First-principles data

Compound  Symmetry  Theory  Result
Sc2Ni2Sn  Immm  r²SCAN  per-atom electron population of the occupied Sc(3d) states 1.9; mean energy of the filled scandium 3d states measured from the Fermi level -2.16 eV; per-atom electron population of the occupied Ni(3d) states 8.9; mean energy of the filled nickel 3d states measured from the Fermi level -2.11 eV; per-atom electron population of the occupied Sn(5s) states 1.4; mean energy of the filled tin 5s states measured from the Fermi level -8.44 eV
Rb₂KTlF₆ (rubidium potassium thallium fluoride)  C2/m  r²SCAN  per-atom electron population of the occupied Rb(4p) states 6.0; occupied Rb 4p band center relative to the valence band maximum -7.19 eV; per-atom electron population of the occupied K(3p) states 6.0; occupied K 3p band center relative to the valence band maximum -9.35 eV; per-atom electron population of the occupied Tl(6s) states 0.6; occupied Tl 6s band center relative to the valence band maximum -4.11 eV
KCrGeS₃  P2₁/m  r²SCAN  per-atom electron population of the occupied Ge(4p) states 2.2; per-atom electron population of the occupied S(3p) states 4.7; occupied S 3p band center relative to the valence band maximum -3.46 eV
Ba3Pd4Bi2  C2/m  r2SCAN+rVV10  per-atom electron population of the occupied Bi(6p) states 4.0; mean energy of the filled bismuth 6p states measured from the Fermi level -2.59 eV
Ni-Rh compound Ni₇Rh  Fm3̄m  r²SCAN  per-atom electron population of the occupied Ni(3d) states 8.8; mean energy of the filled nickel 3d states measured from the Fermi level -2.36 eV; per-atom electron population of the occupied Rh(4d) states 8.4; mean energy of the filled rhodium 4d states measured from the Fermi level -3.24 eV
Ti-Au-Al compound Ti₆AuAl₅  P2/m  r²SCAN  per-atom electron population of the occupied Ti(3d) states 3.0; mean energy of the filled titanium 3d states measured from the Fermi level -1.70 eV; per-atom electron population of the occupied Au(5d) states 9.5; mean energy of the filled gold 5d states measured from the Fermi level -5.63 eV; per-atom electron population of the occupied Al(3p) states 2.5; mean energy of the filled aluminum 3p states measured from the Fermi level -3.20 eV
DyFeGe₂O₇  C2/m  r2SCAN+U  per-atom electron population of the occupied Ge(4p) states 0.9; occupied Ge 4p band center relative to the valence band maximum -4.13 eV; per-atom electron population of the occupied O(2p) states 5.0; occupied O 2p band center relative to the valence band maximum -2.45 eV
Ca-Ir-Ga compound CaIrGa₅  P4/mmm  r²SCAN  per-atom electron population of the occupied Ir(5d) states 8.1; mean energy of the filled iridium 5d states measured from the Fermi level -3.24 eV; per-atom electron population of the occupied Ga(4s) states 1.2; mean energy of the filled gallium 4s states measured from the Fermi level -6.31 eV; per-atom electron population of the occupied Ga(4p) states 2.1; mean energy of the filled gallium 4p states measured from the Fermi level -3.44 eV
Mg-Au-Zn-In compound MgAu₄Zn₂In  R3̄m  r²SCAN  per-atom electron population of the occupied Au(5d) states 9.8; mean energy of the filled gold 5d states measured from the Fermi level -5.16 eV; per-atom electron population of the occupied Zn(3d) states 10; mean energy of the filled zinc 3d states measured from the Fermi level -7.92 eV; per-atom electron population of the occupied In(5s) states 1.4; mean energy of the filled indium 5s states measured from the Fermi level -6.33 eV
ScRhGe (scandium rhodium germanide)  Pnma  r²SCAN  per-atom electron population of the occupied Sc(3d) states 1.8; mean energy of the filled scandium 3d states measured from the Fermi level -2.14 eV; per-atom electron population of the occupied Rh(4d) states 8.4; mean energy of the filled rhodium 4d states measured from the Fermi level -2.92 eV; per-atom electron population of the occupied Ge(4s) states 1.4; mean energy of the filled germanium 4s states measured from the Fermi level -9.38 eV
NiMn₂Te₂ (nickel manganese telluride)  Ibam  r2SCAN+rVV10  per-atom electron population of the occupied Te(5p) states 4.8; occupied Te 5p band center relative to the valence band maximum -4.34 eV
La-Sc-Ga compound LaSc₄Ga₅  P4/mmm  r²SCAN  per-atom electron population of the occupied La(5d) states 2.3; mean energy of the filled lanthanum 5d states measured from the Fermi level -2.05 eV; per-atom electron population of the occupied La(4f) states 0.2; mean energy of the filled lanthanum 4f states measured from the Fermi level -1.09 eV; per-atom electron population of the occupied Sc(3d) states 1.9; mean energy of the filled scandium 3d states measured from the Fermi level -1.95 eV
Mg-Zn-Ga compound MgZn₂Ga₂  I4/mmm  r²SCAN  per-atom electron population of the occupied Zn(3d) states 9.9; mean energy of the filled zinc 3d states measured from the Fermi level -7.81 eV; per-atom electron population of the occupied Ga(4s) states 1.3; mean energy of the filled gallium 4s states measured from the Fermi level -6.46 eV; per-atom electron population of the occupied Ga(4p) states 2.8; mean energy of the filled gallium 4p states measured from the Fermi level -3.79 eV
InGe₂NbO₈  I4̄m2  r²SCAN  per-atom electron population of the occupied Ge(4p) states 0.9; occupied Ge 4p band center relative to the valence band maximum -3.83 eV; per-atom electron population of the occupied Nb(4d) states 2.4; occupied Nb 4d band center relative to the valence band maximum -3.58 eV; per-atom electron population of the occupied O(2p) states 4.9; occupied O 2p band center relative to the valence band maximum -2.25 eV
KLiCeBr₆ (potassium lithium cerium bromide)  P3̄1c  r2SCAN+rVV10  per-atom electron population of the occupied K(3p) states 6.0; occupied K 3p band center relative to the valence band maximum -11.50 eV; per-atom electron population of the occupied Ce(5d) states 2.0; per-atom electron population of the occupied Ce(4f) states 1.0; occupied Ce 4f band center relative to the valence band maximum -0.52 eV; per-atom electron population of the occupied Br(4p) states 5.4
Ti-Ni-Pt-In compound TiNiPtIn  F4̄3m  r²SCAN  per-atom electron population of the occupied In(5s) states 1.2; mean energy of the filled indium 5s states measured from the Fermi level -7.06 eV; per-atom electron population of the occupied In(5p) states 2.6; mean energy of the filled indium 5p states measured from the Fermi level -3.84 eV